Compound  Case  Functional  Remark  ΔE_B(O 1s, initial state) with respect to the pristine-film O average [eV]  Initial-state O 1s core-level shift (CLS) from the same atom's binding energy in the pristine structure [eV]
amorphous Ga-Zn-O with Ga:Zn = 2:1  O atom (bonded to 3 Ga; 3.98 Å from the defect) at an O vacancy (charge 0; the missing O was bonded to 3 Ga; nearest metals Ga at 1.4 Å, Ga at 1.5 Å, Ga at 2.8 Å, Ga at 3.4 Å and Ga at 3.6 Å)  DFT-r2SCAN  not checked against measurements; a learned potential made the glass; includes a lasting rearrangement of the glass; with the core hole its sign may differ  0.35  -0.28